Computed values

We ran rev-vdW-DF2//r2SCAN+rVV10 on the reaction Ru(PhEt)(Et-chd) → Ru(PhEt)* + Et-chd (Ru(PhEt)(Et-chd) = (1-ethyl-1,4-cyclohexadiene)(ethylbenzene)ruthenium) at a full inhibitor layer of butylphosphonic acid (bound by BuPO3H2 + OH* → PC4H10O3* + H2O; 3.4 per nm²), less one molecule per cell, on amorphous SiO2 with 4.1×10¹⁴ OH/cm² (surface cell area 1.45 nm²) (remark: not checked against measurements; one patch of a glass that a learned potential made; the separated products may be too high; the slab has a lower form) and found that its E(separated products) − E(separated reactants) is 2.43 eV. We ran r2SCAN+rVV10 on the reaction toluidine → C7H8N* + H* (by C-H scission; toluidine = p-toluidine) on clean (0001) surface of ruthenium (surface cell area 1.01 nm²) (remark: not checked against measurements) and found that its energy change of reaction from isolated reactants to adsorbed products is -3.53 eV. When the F-transfer step from adsorbed MoO2F2 to the Mo(110) surface, MoO2F2* → MoO2F* + F* is calculated with rev-vdW-DF2 (remark: this method puts whole depositions too far uphill), the ΔEr (each adsorbed species calculated separately) is -0.27 eV. When the Langmuir–Hinshelwood step RhCl(PF3)2* + BH2* → Rh(PF3)2* + BH2Cl* on Rh(111) is calculated with rev-vdW-DF2 (remark: this method puts whole depositions too far uphill), the ΔEr (each adsorbed species calculated separately) is 0.32 eV. We ran rev-vdW-DF2 on the reaction CH3NC(CH3)O* → CH3C(O)NCH2* + H* on Ir(111) (remark: not checked against measurements) and found that its ΔEr (each adsorbed species calculated separately) is -0.08 eV.